{"compound": "GaAl4AsSb4", "space_group": "Imm2", "system": "(010) surface, 10.7 Å film", "method": "vdW-DF3-opt1", "remark": "doubtful: it includes the strain energy of another functional's geometry", "surface energy σ [J/m^2]": 0.73}
{"compound": "CoNi2Sn4", "space_group": "C2/m", "system": "(110) surface, 11.3 Å film", "method": "PBEsol", "surface energy σ [J/m^2]": 1.34}
{"compound": "Zr3Au3Cu2", "space_group": "P-62m", "system": "(10-10) surface, 11.9 Å film", "method": "PBEsol", "surface energy σ [J/m^2]": 1.85}
{"compound": "RhPtPd2Ga2", "space_group": "Pmc2_1", "system": "(110) facet, 10.8 Å thick film", "method": "r2SCAN", "surface energy σ [J/m^2]": 1.83}
{"compound": "Mg4ZrAg5", "space_group": "P4/mmm", "system": "(110) facet, 8.9 Å thick film", "method": "HSE12s", "remark": "doubtful: it includes the strain energy of another functional's geometry", "surface energy σ [J/m^2]": 1.02}
{"compound": "barium nitride hydride", "space_group": "P-3m1", "system": "(11-20) facet, 5.8 Å thick film", "method": "WC", "remark": "doubtful: it includes the strain energy of another functional's geometry", "surface energy σ [J/m^2]": 0.65}
{"compound": "YRuO4", "space_group": "P2_1/c", "system": "(001) facet, 3.6 Å thick film", "method": "HSE06", "remark": "doubtful: it includes the strain energy of another functional's geometry", "surface energy σ [J/m^2]": 0.80}
{"compound": "V8Sn", "space_group": "I4/mmm", "system": "(101) surface, 11.5 Å film", "method": "PBEsol", "surface energy σ [J/m^2]": 2.42}
{"compound": "Ir3RhCo4", "space_group": "R3m", "system": "(11-20) surface, 6.6 Å film", "method": "PBEsol", "surface energy σ [J/m^2]": 2.85}
{"compound": "rutile vanadium dioxide", "space_group": "P4_2/mnm", "system": "(101) facet, 4.8 Å thick film", "method": "PBEsol", "surface energy σ [J/m^2]": 0.93}
{"compound": "Y4N2STe2", "space_group": "C2/m", "system": "(010) surface, 7.9 Å film", "method": "PET-MAD-S 1.6 (machine-learned potential)", "surface energy σ [J/m^2]": 1.00}
{"compound": "Ir3Se2Te4", "space_group": "C2/m", "system": "(110) facet, 7.7 Å thick film", "method": "PBEsol", "surface energy σ [J/m^2]": 1.25}